Computed values

Compound  Symmetry  System  experiment  Method  Remark  Result
RuCo2NiSi4  R-3m  -  -  MACE-MPA-0 (machine-learned potential)  -  ΔE_f -0.40 eV per atom
CoPtRu2Si8  P2/m, monoclinic  -  -  GGA-PBE  -  mean atomic volume 15.0 Å^3/atom
CuAu-ordered GaAlN2  P-4m2  -  -  LDA  doubtful: it includes the strain energy of another functional's geometry  ΔE_f -1.19 eV per atom
As2MoNb  P-6m2, hexagonal  [1-100]–[11-20] shear strain: +3.6%  -  PET-OMat-S (machine-learned potential)  -  strain energy 4.426 meV per atom; shearing stress (τ) 2.333 GPa
MoSeTe  -  isolated sheet  -  PET-MAD-S 1.6 (machine-learned potential)  without LO-TO splitting  highest optical phonon frequency at Γ 314 cm⁻¹
t-O2Zr  -  -  Young's modulus 200 GPa (tetragonal, ceramic); O2Zr (monoclinic, P21/c): shear modulus 96.5 GPa  PET-OMat-S (machine-learned potential)  -  isotropic shear modulus μ (Hill approximation) 58.36 GPa; Hill Young's modulus E_H 157.0 GPa; elastic stiffness c11 348.4 GPa; elastic stiffness c12 207.1 GPa; elastic stiffness c13 55.67 GPa; elastic stiffness c33 256.1 GPa
FeRuSe2Te2  P2/m, monoclinic  -  -  PET-OMat-S (machine-learned potential)  without LO-TO splitting  highest optical phonon frequency at Γ 279 cm⁻¹
AsRu2S  Pmm2, orthorhombic  P = 10 GPa  -  GGA-PBEsol  -  mean atomic volume 14.4 Å^3/atom
In4NSb3  P-4m2  -  -  WC  -  D(E) averaged from about 0.2 eV below to about 0.2 eV above E_F 0.214 states/eV per atom
La4LuSc3Si4  C2/m, monoclinic  +0.5% strain applied along the [001] axis  -  GGA-PBE  -  D(E) averaged from about 0.4 eV below to about 0.4 eV above E_F 1.061 states/eV per atom
Cd2STe  P3m1, trigonal  -  -  Stillinger-Weber (force field)  without LO-TO splitting  highest optical phonon frequency at Γ 347 cm⁻¹
AuB3O6  C2, monoclinic  with the lattice vectors of LaB3O6  -  MACE-MPA-0 (machine-learned potential)  without LO-TO splitting  highest optical phonon frequency at Γ 1293 cm⁻¹